Simulation summary

We ran r2SCAN + T-matrix and Boltzmann transport on interstitial C in beta-gallium oxide [#12] (q = +4, without scattering by free carriers, defect density 1e20 cm^-3, b < c < a setting) (remark: this method missed its lab check on dopants that give free carriers; the defect's scattering is probably a little low) and found that its κph (∥ a, 300 K) is 7.79 W/m·K, its lattice contribution to the thermal conductivity along [010] at room temperature is 10.8 W/m·K and its κ_lat normal to the ab plane at room temperature is 9.85 W/m·K. We ran CCSD(T) with measured sublimation enthalpies and rev-vdW-DF2's formation energy of the solid on the reaction of 5 MoI4, 3 SiHCl3 and 3 H2, all gaseous, to give solid Mo5Si3 plus 10 I2 and 9 HCl in the gas phase and found that its enthalpy change of the reaction at 298 K is 5.60 eV. When the etch step (*Ge)GeF3 + *Ge-F → *Ge + *Ge + GeF4(g) (GeF4 leaving, with a neighbour's F; once the site has reacted with 2 F2) on F/Ge(110) at a coverage of one F on every top-layer Ge atom (1.36 nm² supercell) is calculated with r2SCAN+rVV10 (remark: this method missed its lab check on desorption; may include the relief of strain in an etched pit; other bonds change too), the ΔEr (final state: separated products) is 0.99 eV. When a Nb dopant on a Mo site in tetragonal molybdenum disilicide (MoSi2) [#139] (rich limits from the elemental reference phases or the onset of spontaneous vacancy formation, neglecting secondary compound phases) is calculated with PBEsol on r2SCAN geometries (remark: not checked against measurements; may not be converged with the cell's size), the defect formation energy of dissolved Nb, Mo-rich chemical potentials, bulk Nb reference is 0.14 eV and the defect formation energy of dissolved Nb, Si-rich chemical potentials, bulk Nb reference is -1.67 eV. We ran RPBE//r2SCAN+rVV10 on the reaction HCl(g) → Cl(surface) + 1/2 H2(g) on initially bare diamond(100), with symmetric dimers (2×1), after adsorbing 4.0 Cl per nm² (1.01 nm² cell) (remark: r2SCAN+rVV10 missed its lab check on metals; r2SCAN+rVV10's magnetism here may be an artefact) and found that its coverage-averaged reaction energy, 0 → this coverage is -0.78 eV. We ran r2SCAN+rVV10 on the band of the in-plane vibration of H bonded to three Ru (mixed with the up-and-down vibration of H bonded to three Ru; the higher in wavenumber of 2 such; 3 modes per cell) at the reacting site after the step SiH3* → SiH2* + H* (earlier: SiH4 dissociates at its bond to H) on uncovered (0001) face of ruthenium (1.0 nm² supercell) (remark: such values missed their lab check in r2SCAN+rVV10; other bonds also changed, which the equation doesn't show; the product may have lower forms) and found that its intensity-weighted harmonic frequency ΣI_iω_i/ΣI_i is 759 cm^-1 and its harmonic frequency of the deuterated isotopologue (D replacing H) is 537 cm^-1. When Se on Si's site near the interface of pseudomorphic Si0.75Ge0.25 on Si(001) (Si0.75Ge0.25 side of interface 1, depth 2.1 Å, 4 Si first neighbours) is calculated with TASK (remark: one site in one model; the same calculation in HSE06 missed its lab check), the defect transition level (+2/+1) above EV of Si0.75Ge0.25 is 0.14 eV and the defect transition level (+1/0) above EV of Si0.75Ge0.25 is 0.53 eV. When AlN(10-10), with one OH on each top Al and one H on each top N, after replacing 1.1 OH per nm² by Br (0.93 nm² cell) is calculated with r2SCAN+rVV10 (remark: the starting surface has a lower form), the back bonds broken per computational cell is 0. We ran DFT-PBEsol on O migration along the fcc Cu Σ11 (332)[1-10] symmetric tilt GB (remark: the same calculation in r2SCAN missed its lab check) and found that its segregation energy from the energetically most favorable site in bulk copper (negative if exothermic) is -1.06 eV. We ran rev-vdW-DF2 on the reaction NiCl2* → NiCl* + Cl* on Ni/Si-terminated NiSi(111) precovered with 3.5 N(CH3)2 per nm² (1.16 nm² cell) (remark: this method puts whole depositions too far uphill; the layer rearranges into a higher form than its reference, and a lower one may exist; it may split as it lands) and found that its ΔE_rxn (species adsorbed separately) is -0.80 eV. We ran r2SCAN+rVV10 on the SnSSe/ZrS2 heterobilayer (SnSSe on top, ordered Se-Sn-S from the bottom) under interlayer sliding from AbC AcB to AbC BaC stacking (stacking listed bottom to top, anions in uppercase, layers strained to a common in-plane lattice constant) (remark: not checked against measurements) and found that its E_bind in the AbC AcB configuration is 16.58 meV Å⁻², its energy barrier for layer sliding, leaving AbC AcB stacking is 19.95 meV per unit cell, its ΔEb/A for sliding out of AbC AcB stacking is 1.677 meV Å⁻², its energy barrier for layer sliding, leaving AbC BaC stacking is 6.71 meV per unit cell and its ideal interlayer shear strength for sliding from AbC AcB stacking is 349 MPa. When interstitial oxygen near the interface between amorphous ZrO2 and the underlying amorphous Al2O3 (2.7 Å deep in the a-ZrO2 layer measured from interface 1, with bonds to 1 Al and 1 O when charged +2, and to 3 Al when charged -2) is calculated with DFT-r2SCAN (remark: one site in one model; the glass itself may hold the carrier; includes a wider rearrangement of the stack; the defect moves or rebonds away from this site; its depth differs with its charge; the same calculation in HSE06 missed its lab check), the E(+1/0) − EV, with EV of amorphous ZrO2 is 0.28 eV.